Simulation summary

With transition-state theory on rev-vdW-DF2//r²SCAN+rVV10, we obtain for the reaction HfCp2Cl2 → HfC10H10Cl* + Cl* (HfCp2Cl2 = dichlorobis(cyclopentadienyl)hafnium) on amorphous Ta2O5 surface bearing 4.7 OH groups per nm² (10 Pa gas pressure, 1.27 nm² cell) (remark: this method missed its lab check on sticking probabilities; one patch of a glass that a learned potential made; the slab has a lower form; with estimated vibrations) a log10 k_fwd (k_fwd in s⁻¹, adsorbed reactant) at 250 °C of 4.8. Calculations on the reaction [C4H10N]* + Hf(NMe2)4 → NMe2* + [C4H10N]Hf(NMe2)3 (Hf(NMe2)4 = tetrakis(dimethylamido)hafnium) at a full inhibitor layer of butylamine (bound by BuNH2 → C4H10N* + ½ H2; 6.1 per nm²) on clean W(110) (10 Pa gas pressure, 1.48 nm² cell) with transition-state theory on rev-vdW-DF2//r²SCAN+rVV10 (remark: not checked against measurements; an inhibitor lifts off the surface, over an unknown barrier; from a constrained structure, not a true saddle; with estimated vibrations) yield a log10 k_fwd (k_fwd in s⁻¹, adsorbed reactant) at 250 °C of -68.1. With transition-state theory on rev-vdW-DF2//r²SCAN+rVV10, we obtain for the reaction [CH3S]* + HfCp(NMe2)3 → NMe2* + [CH3S]Hf(C5H5)(NMe2)2 (HfCp(NMe2)3 = (cyclopentadienyl)tris(dimethylamido)hafnium) at a full inhibitor layer of methanethiol (bound by MeSH → CH3S* + ½ H2; 6.1 per nm²), less one molecule per cell, on clean Cu(111) (10 Pa gas pressure, 1.48 nm² cell) (remark: not checked against measurements; with estimated vibrations) a log10 k_fwd (k_fwd in s⁻¹, adsorbed reactant) at 250 °C of -2.6. With transition-state theory on optB88-vdW//r²SCAN+rVV10, we obtain for the reaction N-H* + PH3 → N-PH2* + H2 on amorphous Si3N4, surface groups: 4.3 NH2/nm² + 4.3 NH/nm² (10 Pa gas pressure, 1.16 nm² cell) (remark: r2SCAN+rVV10 missed its lab check on sticking probabilities; its edge-sharing tetrahedra may be unusually reactive; one patch of a glass that a learned potential made; the slab has a lower form) a log10 k_fwd (k_fwd in s⁻¹, adsorbed reactant) at 250 °C of -10.8. Calculations on the reaction Si-H* + SiH3Cl → Si-SiH3* + HCl on H-passivated Si(110) with a single H bonded to every outermost Si atom (10 Pa gas pressure, 1.25 nm² cell) with transition-state theory on rev-vdW-DF2//r²SCAN+rVV10 (remark: this method missed its lab check on sticking probabilities; with estimated vibrations) yield a log10 k_fwd (k_fwd in s⁻¹, adsorbed reactant) at 250 °C of -8.9. With transition-state theory on optB88-vdW//r²SCAN+rVV10, we obtain for the reaction [C5H14NSi]* + Ta(NtBu)(NMe2)3 → NMe2* + [C5H14NSi]Ta(NtBu)(NMe2)2* (Ta(NtBu)(NMe2)3 = (tert-butylimido)tris(dimethylamido)tantalum) at a full inhibitor layer of (dimethylamino)trimethylsilane (bound by SiMe3(NMe2) → SiC5H14N* + ½ H2; 1.9 per nm²) on clean Ru(0001) (10 Pa gas pressure, 1.57 nm² cell) (remark: not checked against measurements; from a constrained structure, not a true saddle; with estimated vibrations) a log10 k_fwd (k_fwd in s⁻¹, adsorbed reactant) at 250 °C of -15.7. With transition-state theory on optB88-vdW//r²SCAN+rVV10, we obtain for the reaction Mo(CO)6 → Mo(CO)5* + CO at a full inhibitor layer of ethanol (bound by EtOH + OH* → C2H5O* + H2O; 5.4 per nm²) on amorphous Al2O3 with 7.2 OH per nm² (1.11 nm² cell, gas at 10 Pa) (remark: not checked against measurements; a higher saddle may lie on the way; a surface atom is drawn up, over an unknown barrier; an unconfirmed saddle; one patch of a glass that a learned potential made; the slab has a lower form; with estimated vibrations) a log10 k_fwd (k_fwd in s⁻¹, adsorbed reactant) at 250 °C of -14.9. With transition-state theory on optB88-vdW//r²SCAN+rVV10, we obtain for the reaction Hf(NMe2)4 → C8H23HfN4* + H* (by C-H scission; Hf(NMe2)4 = tetrakis(dimethylamido)hafnium) at a full inhibitor layer of butanethiol (bound by BuSH → C4H9S* + ½ H2; 6.1 per nm²) on clean Co(0001) (10 Pa gas pressure, 1.47 nm² cell) (remark: not checked against measurements; a surface atom is drawn up, over an unknown barrier; from a constrained structure, not a true saddle; with estimated vibrations) a log10 k_fwd (k_fwd in s⁻¹, adsorbed reactant) at 250 °C of -39.5.